## bare RuAl(110) surface, surface Al atom (bonded to 6 Ru and 2 Al, and to C and Pt of the adsorbate; 0.2 Å above the adsorbate-free surface's top heavy atom) beside intact adsorbed Pt(MeCp)Me3, coverage 1.00 × 10¹⁴ cm⁻²
r2SCAN on r2SCAN+rVV10 geometries results
remark: partly dissociated, with a bond stretched by over 18%; at best metastable, as a reacted form is lower
Bader charge on Al in the ground state: 1.95 e
net Bader charge of the core-ionized aluminum atom, core-hole charge included: 0.65 e

## HfC [Fm-3m], aluminum diffusing interstitially
DFT-r2SCAN results
Bader charge on Al at the saddle point: 2.02 e
transition-state aluminum magnetic moment: 0 Bohr magnetons
relaxation volume at the saddle point: 20.1 Å³
d_min(Al-C) at the TS: 1.83 angstrom
d_min(Al-Hf) at the TS: 2.23 angstrom

## adsorbate-free Al (111) facet, surface Al atom (bonded to 8 Al, and to O of the adsorbate; 0.2 Å above the adsorbate-free surface's top heavy atom; one of 2 alike) beside intact adsorbed RuO4, coverage 0.91 × 10¹⁴ cm⁻²
r2SCAN on r2SCAN+rVV10 geometries results
remark: at best metastable, as a reacted form is lower
Bader charge on Al in the ground state: 0.90 e
net Bader charge of the core-ionized aluminum atom, core-hole charge included: -0.31 e

## Ta₄N₃ [I4/mmm], aluminum incorporated on the tantalum sublattice, rocksalt superstructure with ordered vacancies, minimum over the inequivalent sites
DFT-r2SCAN results
q_Bader(Al): 2.28 e
local magnetic moment on Al: 0 Bohr magnetons
Ω_rel: -3.2 Å³
d_min(Al-N): 2.04 angstrom